Simulation summary

Crystal  System  Method  Remark  C_Q (e²qQ/h) of ¹⁷O [MHz]
amorphous InGaZnO4  O atom (bonded to 1 In and 3 Zn; 3.14 Å from the defect) at interstitial H (charge -1; as H on metal; nearest metals Zn at 1.6 Å, Zn at 1.8 Å, In at 2.7 Å, In at 2.7 Å and Zn at 3.2 Å)  LAK on r2SCAN geometries  such values missed their lab check; a learned potential made the glass; usually not the lowest form at this charge; includes a lasting rearrangement of the glass  3.87